Calculated properties

HSE06 + transition-state theory with r²SCAN prefactors predicts that oxygen vacancy in amorphous In–Ga–Zn–O (In:Ga:Zn = 2:3:1) (174-atom sample no. 1) (remark: a learned potential made the glass; not checked against measurements) has a log₁₀(D / cm² s⁻¹) at 100 °C for EF = E_CBM, including trapping at q = 0 of -23.7, a log₁₀(D / cm² s⁻¹) at 200 °C for EF = E_CBM, including trapping at q = 0 of -18.9, a log₁₀(D / cm² s⁻¹) at 300 °C for EF = E_CBM, including trapping at q = 0 of -15.7 and a log₁₀(D / cm² s⁻¹) at 400 °C for EF = E_CBM, including trapping at q = 0 of -13.6.
r²SCAN + transition-state theory gives V_O defect in amorphous In-Zn oxide, In/Zn = 1/3 (153-atom sample no. 4) (remark: a learned potential made the glass; not checked against measurements) a log₁₀(D / cm² s⁻¹) at 100 °C for EF = E_CBM, including trapping at q = 0 of -18.9, a log₁₀(D / cm² s⁻¹) at 200 °C for EF = E_CBM, including trapping at q = 0 of -15.5, a log₁₀(D / cm² s⁻¹) at 300 °C for EF = E_CBM, including trapping at q = 0 of -13.4 and a log₁₀(D / cm² s⁻¹) at 400 °C for EF = E_CBM, including trapping at q = 0 of -11.9.
HSE06 + transition-state theory with r²SCAN prefactors gives hydrogen interstitial (H_i) in amorphous In-Zn oxide with In:Zn = 2:1 (168-atom sample no. 8) (remark: a learned potential made the glass; the activation energy is too high, to judge by measurements; corrected for the glass's own relaxation) a log10 of the defect diffusivity in cm²/s, charge +1, 100 °C of -17.9, a log10 of the defect diffusivity in cm²/s, charge +1, 200 °C of -14.3, a log10 of the defect diffusivity in cm²/s, charge +1, 300 °C of -11.9 and a log10 of the defect diffusivity in cm²/s, charge +1, 400 °C of -10.3.
HSE06 (relaxed in HSE06) + transition-state theory with r²SCAN prefactors predicts that interstitial H in amorphous Ga-Zn oxide (Ga:Zn = 1:1) (162-atom sample no. 2) (remark: a learned potential made the glass; the activation energy is too high, to judge by measurements) has a log10 of the defect diffusivity in cm²/s, charge +1, 100 °C of -16.6, a log10 of the defect diffusivity in cm²/s, charge +1, 200 °C of -13.3, a log10 of the defect diffusivity in cm²/s, charge +1, 300 °C of -11.2 and a log10 of the defect diffusivity in cm²/s, charge +1, 400 °C of -9.7.